Calculated properties

Task: estimate the r²SCAN + T-matrix and Boltzmann transport result for Se on O's site in α-Al2O3 [R-3c] (charge +4, Se relaxed off the site, like an interstitial beside a vacancy, no free-carrier scattering, 1e20 defects/cm³, averaged over directions) (remark: this method missed its lab check on dopants that give free carriers; the defect's scattering is probably a little low).
Answer: lattice thermal conductivity (LTC) at T = 200 K 34.9 W/m-K, lattice thermal conductivity (LTC) at T = 400 K 17.9 W/m-K and lattice thermal conductivity (LTC) at T = 600 K 13.0 W/m-K

Q: What does r2SCAN meta-GGA give for C_Si at the coincidence interface of tetragonal MoSi$_2$(110) with elemental Ti(0001) (one solute atom per 0.71 nm², matched at 4:9 surface cells, rotated by 0.1°, Ti strained by 2.8% and 2.5%) (remark: not checked against measurements; an idealized interface, with no sites tried inside the Ti; a lower structure may exist; a lower, rearranged form isn't counted; the conductor would break within itself first)?
A: The ΔE$_{seg}$ (substitutional in bulk MoSi$_2$ → Ti fracture surface, negative means binding) is -3.33 eV.

Task: estimate the HSE06 on r²SCAN geometries result for an O atom (bonded to 2 In and 2 Ga; 3.97 Å from the defect) at an O vacancy (charge 0; the missing O was bonded to 1 In and 2 Ga; nearest metals Ga at 1.5 Å, In at 2.1 Å, Ga at 2.1 Å, In at 3.0 Å and In at 3.5 Å) in amorphous oxide of In and Ga in the atomic ratio 2:1 (remark: such values missed their lab check; a learned potential made the glass; the sign means little, as η is near 1).
Answer: C_Q (e²qQ/h) of ¹⁷O 1.69 MHz

Q: What does r²SCAN ΔSCF on HSE06+D3(BJ) geometries give for an Al atom (bonded to 4 O at 1.81 to 1.85 Å and 1 F at 2.04 Å; bonded to the added F; 3.0 Å into the amorphous Al2O3 from the interface) at an O dangling bond (backed by two Al) with F in place of the O (charge 0; 2.0 Å into the amorphous Al2O3 from the interface) in a stack of amorphous Al2O3 on monolayer MoS2 (remark: atoms' shifts narrowly missed their lab check; one small model of the interface; the frozen core made Al's shifts 12% off in test molecules)?
A: The Al 2p core-level shift relative to the same atom in the defect-free structure is 0.27 eV.

Q: What does r2SCAN meta-GGA give for an O atom (of a hydroxyl; neighbours In at 2.16 Å (which has 6 O), In at 2.25 Å (5 O); H at 0.981 Å; 0.98 Å from the defect) at interstitial H (charge +1; as a hydroxyl; nearest metals In at 2.6 Å, In at 2.6 Å, In at 2.6 Å, In at 2.8 Å and In at 3.4 Å) in amorphous oxide of In and Zn in the atomic ratio 5:1 (remark: not checked against measurements; a learned potential made the glass; without the cell's charged background, about 0.2 eV higher per unit of positive charge; with the core hole its sign may differ)?
A: The initial-state O 1s core-level binding energy shift relative to the O average in the defect-free film is 0.52 eV and the O 1s BE shift (initial state only, same atom, defective minus pristine) is 1.17 eV.

Task: estimate the HISS result for H at an interstitial site in amorphous In-Ti oxide (In:Ti = 5:1 at. ratio) (remark: a learned potential made the glass; not checked against measurements; some of its traps are shallow in r2SCAN, and may ionise in a larger cell).
Answer: std. dev. across sites of the relative energy of OH with two neighboring trapped electrons vs. the hydride (charge -1) 0.44 eV

Task: estimate the harmonic transition-state theory on optB88-vdW//rev-vdW-DF2 result for Al(CH$_3$)$_2$Cl* → Al(CH$_3$)Cl* + CH$_3$* on hfac-precovered (2.2 nm⁻²) Al-terminated θ-CuAl$_2$(001) (1.83 nm² cell, hfac: hexafluoroacetylacetonate) (remark: the same calculation in rev-vdW-DF2 missed its lab check on clean surfaces' barriers; the layer has a lower arrangement that the search missed; counts from the reactant's rearranged layer; the top may be too high, as its layer is in a higher form than the reactant's; the search may have missed a lower arrangement of the layer; may be too fast, as any rise to the separated fragments isn't counted).
Answer: log10 of the reactive sticking coefficient at 300 °C, neglecting site blocking by the layer -2.7

Q: What does RPBE//rev-vdW-DF2 give for the reaction 2 MoCl5(g) + 10/3 NH3(g) → Mo2N(s) + 7/6 N2(g) + 10 HCl(g) (remark: this method missed its lab check, putting depositions too far uphill)?
A: The ΔE$_{elec}$ of reaction is 3.22 eV, the thermodynamic driving force as ΔG of reaction at 200 °C, each gas at 1 bar is -1.27 eV, the thermodynamic driving force as ΔG of reaction at 300 °C, each gas at 1 bar is -1.99 eV and the thermodynamic driving force as ΔG of reaction at 400 °C, each gas at 1 bar is -2.72 eV.

Task: estimate the RPBE result for Mn substituting for Si at the (101) twin boundary in MnP-type NiSi (one solute atom per 1.01 nm²) (remark: not checked against measurements).
Answer: lowest segregation energy, referenced to a substitutional site in bulk NiSi (negative values favour segregation) -0.36 eV

Task: estimate the RPBE ΔSCF on r²SCAN+rVV10 geometries result for a C atom (bonded to O and 2 C, and to Ir of the surface; C-O 1.40 Å, C-C 1.44 to 1.50 Å, C-surface Ir 2.19 Å) of intact adsorbed Ir(acac)3 on bare Ir(111) slab (coverage 0.63 per nm²) (remark: its lab check passed, but had no case like this).
Answer: C 1s core-level binding energy (CLBE, Fermi-level reference, aligned to one measured peak) 285.72 eV

Task: estimate the rev-vdW-DF2 result for the Mn_5 cluster on the clean wurtzite ZnO(10$\bar{1}$0) surface (unreacted with the surface) (remark: the same calculation in r2SCAN+rVV10 missed its lab check; the flat form isn't level).
Answer: heaped or upright form energy, taken relative to the flat-lying form 0.32 eV

Task: estimate the r2SCAN meta-GGA result for a hafnium atom occupying an yttrium lattice site next to a zirconium atom occupying an yttrium lattice site in C-type Y$_2$O$_3$ (charge 0, on the Y site with 6 O at 2.25 to 2.33 Å, atom: Hf with 6 O at 2.02 to 2.21 Å, part of the defect).
Answer: ground-state Bader charge of Hf 2.59 e

Task: estimate the RPBE result for TaAl$_3$ [I4/mmm] (D022 structure, under a constant hydrostatic pressure of 8 GPa, in tension along [001], other stresses relaxed, stress and strain counted from the hydrostatic state).
Answer: σ$_{true}$ (tension, ε = 15%) 30.9 GPa

Task: estimate the rev-vdW-DF2 result for a layer of atomic N on stepped Ru(10$\bar{1}$5) (9.9 N atoms/nm²) (remark: this method missed its lab check on pure metals; metastable, as a structure with two adatoms bonded lies lower).
Answer: average N adsorption energy referenced to gaseous NH$_3$ less 3/2 H$_2$, negative if exothermic 0.27 eV

Task: estimate the r²SCAN+rVV10//rev-vdW-DF2 result for NH$_2$* + O* → NH* + OH* on the Si-terminated HfSi(210) surface (b < c < a) (remark: not checked against measurements).
Answer: reaction energy E$_{rxn}$, non-interacting separate adsorbates 0.23 eV

Task: estimate the RPBE//rev-vdW-DF2 result for CH$_3$CHCH on Si/Ti-terminated Ti$_5$Si$_3$(0001) (remark: the same calculation in rev-vdW-DF2 missed its lab check; the program warned about an electronic state; some starts fell apart, so it may be short-lived).
Answer: reaction energy of formation from gaseous CH$_4$ and gaseous H$_2$ 2.47 eV

Q: What does r2SCAN meta-GGA give for a Si dangling bond (backed by one Ge, one O and one Si) with added SH near the interface of HfO2/SiO2 on Si0.5Ge0.5(001) strained to Si (0.6 Å into the Si0.5Ge0.5 from interface 1, the upper (001) face of Si0.5Ge0.5 against SiO2) (remark: one site in one model; shallow levels aren't counted; a lower structure may be missing)?
A: The defect charge q stable over the whole Si$_{0.5}$Ge$_{0.5}$ bandgap is 0.00 e.

Q: What does r2SCAN meta-GGA give for a Ga atom (with a share of the trapped electrons; neighbours O at 1.89, 1.93 and 1.95 Å; nearest metal In at 2.71 Å; 1.59 Å from the defect) at an O vacancy (charge 0; the missing O was bonded to 1 In and 2 Ga; nearest metals Ga at 1.6 Å, In at 1.7 Å, Ga at 1.9 Å, Ga at 3.0 Å and Ga at 3.4 Å) in amorphous oxide of In and Ga in the atomic ratio 1:2 (remark: such values missed their lab check; a learned potential made the glass)?
A: The C_Q (e²qQ/h) of ⁷¹Ga is 14.8 MHz and the asymmetry parameter η of the electric field gradient tensor is 0.23.

Q: What does DD-r²SCAN give for a zinc atom occupying a gallium lattice site next to a native gallium interstitial in beta-Ga$_2$O$_3$ (in its lowest form at each charge) (remark: not checked against measurements)?
A: The relaxation volume ΔV$_{rel}$ of the +2 charge state, Fermi energy at the valence band edge is 14.8 Å^3, the Ω$_{rel}$ for q = +2 with E$_F$ at the conduction-band minimum is 29.2 Å^3, the strain derivative of the defect formation energy, dE_f/dε, for biaxial tension in the (001) plane, q = +2, E$_F$ at the VBM is -184 meV/% and the strain derivative of the defect formation energy under uniaxial tension along [100], charge state +2, Fermi level at the VBM is -120 meV/%.

Q: What does r2SCAN meta-GGA give for a Zn atom (bonded to 4 O; 2.27 Å from the defect) at an O vacancy (charge +2; the missing O was bonded to 5 Zn; nearest metals Zn at 2.3 Å, Zn at 2.3 Å, Zn at 2.4 Å, Zn at 2.6 Å and Zn at 2.7 Å) in amorphous oxide of Ga and Zn in the atomic ratio 1:5 (remark: not checked against measurements; a learned potential made the glass; includes a lasting rearrangement of the glass; without the cell's charged background, about 0.2 eV higher per unit of positive charge; with the core hole its sign may differ)?
A: The initial-state Zn 1s core-level binding energy shift relative to the Zn average in the defect-free film is 0.40 eV and the Zn 1s BE shift (initial state only, same atom, defective minus pristine) is 0.00 eV.

Q: What does r2SCAN meta-GGA give for an O atom (bonded to 3 In; to 4 In without the defect; 2.41 Å from the defect) at an O vacancy holding one H (charge +1; as H on metal; the missing O was bonded to 2 In, 1 Ga and 1 Zn; nearest metals Ga at 1.9 Å, Zn at 2.1 Å, In at 2.3 Å, In at 2.7 Å and In at 3.2 Å) in amorphous In-Ga-Zn-O (In:Ga:Zn = 3:2:1) (remark: such values missed their lab check; a learned potential made the glass)?
A: The C_Q (e²qQ/h) of ¹⁷O is 4.61 MHz and the asymmetry parameter η of the electric field gradient tensor is 0.60.

Task: estimate the HSE06 ΔSCF on r²SCAN+rVV10 geometries result for a Cl atom (bonded to Hf of the surface) of reacted HfCl4 (split into Cl3Hf (on Hf and O) and Cl (on Hf)) on bare amorphous HfO2 (coverage 0.84 per nm²) (remark: not checked against measurements; one small patch, and a learned potential made the glass; other products may be lower).
Answer: Cl 2p3/2 core-level shift (CLS) from the line of Cl bound to Hf in gas-phase HfCl$_4$ -3.04 eV

Task: estimate the binary-encounter-Bethe (BEB) theory on G0W0 levels//ωB97X-D3(BJ) result for gaseous RhCp(CO)(CNMe) (name: carbonyl(cyclopentadienyl)(methyl isocyanide)rhodium) (remark: not checked against measurements).
Answer: total electron impact ionisation cross-section at 50 eV 28.3 Å², total electron impact ionisation cross-section at 70 eV 29.8 Å², total electron impact ionisation cross-section at 100 eV 29.1 Å², total electron impact ionisation cross-section at 200 eV 23.4 Å², total electron impact ionisation cross-section at 500 eV 13.9 Å² and total electron impact ionisation cross-section at 1000 eV 8.44 Å²

Task: estimate the PBEsol ΔSCF on r²SCAN+rVV10 geometries result for an N atom (in C8H25N4Ti; bonded to 2 C and Ti; accepting an H bond from O; one of 3 alike) of reacted Ti(NMe2)4 (turned into C8H25N4Ti (with H from the slab, on O)) on hydroxylated anatase TiO$_2$ (001) facet with 4.7 singly coordinated OH groups per nm² (coverage 0.78 per nm²) (remark: its lab check passed, but had no case like this; the real surface's full reconstruction is left out; other products may be lower).
Answer: N 1s binding energy (referenced to the vacuum level of the adsorbate-free surface, calibrated to one measured line) 403.64 eV